DFT results

CrOSe (space group No. 12); DFT-r2SCAN; maximum phonon frequency 618 1/cm; highest zone-center longitudinal optical phonon frequency 580 1/cm; mean phonon frequency 283 1/cm; Debye temperature θD from the average phonon frequency 543 K; largest phonon DOS gap 0 1/cm; energy of zero-point lattice vibrations 52.6 meV per atom
CdMgTe2 (space group No. 8); r2SCAN+rVV10; mean onsite force constant of the magnesium atoms 81 N/m; mean onsite force constant of the cadmium atoms 77 N/m; mean onsite force constant of the tellurium atoms 99 N/m
As2BaO8Pt (space group No. 147); DFT-r2SCAN; mean onsite force constant of the barium atoms 60 N/m; mean onsite force constant of the platinum atoms 733 N/m; mean onsite force constant of the arsenic atoms 739 N/m; mean onsite force constant of the oxygen atoms 272 N/m
Ag2Se (space group Pnma); r2SCAN + spin-orbit coupling (remark: The undoped crystal's own electrons and holes change the coefficient by 10 μV/K or more up to 10¹⁹ per cm³ at 300 K, up to 10²⁰ at 600 K and up to 10²⁰ at 900 K, and the second set's often at heavier doping and lower temperature too. Those values hang on the gap, and on giving electrons and holes the same relaxation time. r2SCAN usually makes a gap too narrow. HSE06 gives these bands a gap of 0.28 eV); S_undoped(300 K) with DOS scattering -177 μV/K; S_undoped(600 K) with DOS scattering -139 μV/K; S_undoped(900 K) with DOS scattering -121 μV/K
6H-SeZn; DFT-r2SCAN; ΔEf -0.85 eV atom⁻¹ [experimental value: SeZn (α, F-43m): formation enthalpy -170.5 kJ/mol (298.15 K, third-law evaluation, transpiration vapour pressure)]
CoSSb (space group No. 61); HSE06 + spin-orbit coupling; intrinsic carrier concentration at 900 K 1.4e+17 per cm³
CaCoF5 (space group No. 15); r2SCAN+U and HSE06; frequency ω of the strongest infrared-active mode 567 1/cm; intensity of the strongest infrared line 680 km/mol; sum of IR intensities 2360 km/mol; highest polar LO phonon frequency 700 1/cm
SrCu2O4 (space group I41/a); r2SCAN + spin-orbit coupling (remark: The undoped crystal's own electrons and holes change the coefficient by 10 μV/K or more up to 10¹⁸ per cm³ at 600 K and up to 10¹⁹ at 900 K, and the second set's often at heavier doping and lower temperature too. Those values, of which some even have their sign reversed, hang on the gap, and on giving electrons and holes the same relaxation time. r2SCAN usually makes a gap too narrow. HSE06 gives these bands a gap of 2.30 eV; The holes are so heavy that they may hop rather than move in bands, which the calculation assumes); intrinsic carrier concentration at 600 K 1.3e+17 per cm³; intrinsic carrier concentration at 900 K 5.5e+18 per cm³
AlInMnTe4 (space group No. 82); r2SCAN+rVV10 and PBEsol+U (remark: signs depend on the cell's orientation); piezoelectric constant d14 -3.5 pC/N; piezoelectric constant d15 0.9 pC/N; piezoelectric constant d31 1.2 pC/N; piezoelectric constant d36 -6.4 pC/N
B6CdO18SnSr6 (space group No. 148), calculated at 600 K; DFT-r2SCAN; κL,a 1.1 W/mK; lattice thermal conductivity along the b axis 1.1 W/mK; κph ∥ c 1.4 W/mK
F6HfNi (space group No. 148), calculated at 300 K; r2SCAN+U; intragrain lattice thermal conductivity along a for a grain size of 100 nm 3.4 W/mK; phonon thermal conductivity in the b direction inside one 100 nm grain 3.4 W/mK; single-grain lattice thermal conductivity κl (c axis, 100 nm grain) 4.4 W/mK
CuF7Ru (space group No. 74); DFT-r2SCAN (remark: without LO-TO splitting); ω_max(Γ) 710 1/cm
BaH9Mn (space group No. 194); DFT-r2SCAN (remark: without LO-TO splitting); ω_max(Γ) 2080 1/cm
AsIrSe (space group No. 29); DFT-r2SCAN; maximum phonon frequency 299 1/cm; highest zone-center longitudinal optical phonon frequency 299 1/cm; mean phonon frequency 201 1/cm; Debye temperature θD from the average phonon frequency 385 K; largest phonon DOS gap 0 1/cm; energy of zero-point lattice vibrations 37.3 meV per atom
AlFeLa2O6 (space group No. 148), calculated at 300 K; r2SCAN+U; κL,a 3.3 W/mK; lattice thermal conductivity along the b axis 3.3 W/mK; κph ∥ c 4.0 W/mK
Ni4O5Zn (space group No. 12), calculated at 300 K; r2SCAN+U; κL,a 19 W/mK; lattice thermal conductivity along the b axis 23 W/mK; κph ∥ c 19 W/mK